Simulation summary

crystal & symmetry & method & result \\
\hline
trigonal FeLiCs$_{2}$H$_{6}$ & P$\bar{3}$m1 & r2SCAN & average QTAIM charge of Cs 0.80 e; average QTAIM charge of Li 0.87 e; average QTAIM charge of Fe 0.68 e; average QTAIM charge of H -0.52 e \\
La3MgCo8 & P3m1 & r2SCAN & average QTAIM charge of La 1.08 e; average QTAIM charge of Mg 1.51 e; average QTAIM charge of Co -0.59 e \\